Computed values

When CdCu₄Ge₂S₄Te₄Zn [P1, triclinic] is calculated with HSE06 (remark: doubtful: it includes the strain energy of another functional's geometry), the alloy formation enthalpy from the C2 parent compounds Cu₂CdGeS₂Te₂ and Cu₂ZnGeS₂Te₂ is 3.834 meV per atom.